DFT results

At the r²SCAN level, zinc replacing gallium (site 1 of 5) in trigonal Ga5InPSb5 in P3m1, trigonal (1-in-20 replacement) (remark: doubtful) shows a substitution energy of 0.31 eV.
At the GGA-PBEsol level, monoclinic AgCsTeS3 in P2_1/c, monoclinic shows a volume of 28.3 Å³/atom.